Calculated properties

Calculations on the gas-phase formation of TiCl3I and HCl from TiCl4 and HI by protonolysis with ωB97X-D3(BJ) yield a ΔS_r(T = 298 K, P = 1 bar) of 8.8 J/(mol K) and a vibrational zero-point term in Δ_rH of 2.0 kJ/mol.
Calculations on the gas-phase abstraction Ru(cymene)(chd) + H → Ru(cyclo[C(CH(CH2)(CH3))CHCHC(CH3)CHCH])(chd) + H2 (chd: 1,3-cyclohexadiene, cymene: p-cymene) with ωB97X-D3(BJ) yield a ΔS_r(T = 298 K, P = 1 bar) of 25.4 J/(mol K) and a vibrational zero-point term in Δ_rH of -13.1 kJ/mol.